Computed values

HF attack on GeH3-H with Ge–H cleavage in water (3 further explicit waters, etchant at 1 mol/L, direct path with no adduct) was studied in DLPNO-CCSD(T)/CBS//B3LYP-D4 plus ωB97M-V/SMD solvation (remark: this method missed its lab check), where its reactant-complex free energy at 25 °C, referenced to the free reactants equals 26.8 kJ mol⁻¹, its Gibbs free energy of activation for Ge–F bond formation, Ge–H bond cleavage and 4 H transfers at 25 °C relative to the separated reactants equals 161.9 kJ mol⁻¹ and its Gibbs free energy of the product complex relative to the separated reactants at 25 °C equals 23.1 kJ mol⁻¹.